Simulation summary

1. Ga2AlAs3 [Imm2], (001) biaxial strain, ε = -1.5%: GLLB-SC calculated VBM–CBM gap 1.80 eV
2. ordered W0.5Mo0.5S1.5Se0.5 [P3m1], (0001) biaxial strain, ε = +1.6%: PBE+D3(BJ) calculated VBM–CBM gap 0.42 eV
3. Pb3ZrTi2O9 [Pm], (010) biaxial strain, ε = +3%: rSCAN calculated VBM–CBM gap 2.43 eV
4. NaCl-type CdTe, -2.25% axial strain in the [110] direction: revTPSS calculated VBM–CBM gap 0.00 eV; vs experiment: unstrained CdTe (sphalerite, F-43m): band gap 1.5 eV (at Γ)
5. příbramite (CuSbSe2) [Pnma], -3% biaxial strain in the (010) plane, other dimensions held: HSE06+D3(BJ) calculated VBM–CBM gap 1.24 eV; vs experiment: CuSbSe2 (orthorhombic, Pnma): optical gap 1.05 eV (single crystal, solvothermally grown)
6. MoReS4 [P-6m2], under 4 GPa: r²SCAN+rVV10 calculated VBM–CBM gap 0.00 eV
7. CdGeI6, sheet, -0.8% biaxial strain in its plane: GGA-PBE calculated VBM–CBM gap 0.23 eV
8. Mo2RuCuAl8 [Pmm2], +2% equibiaxial strain in (001), other strain components zero: GGA-PBEsol calculated VBM–CBM gap 0.00 eV
9. In2GaP3 [I-4m2]: GGA-PBE calculated VBM–CBM gap 0.55 eV
10. BaSnGe3O9 [P-6c2], +3.6% biaxial strain in the (10-10) plane: HSE06@PBE calculated VBM–CBM gap 4.37 eV
11. NbMoSe3Te [P3m1]: r²SCAN+D3(BJ) calculated VBM–CBM gap 0.00 eV
12. TiTa5Ru6 [P2/m], -3% biaxial strain in the (010) plane, other dimensions held: r²SCAN calculated VBM–CBM gap 0.00 eV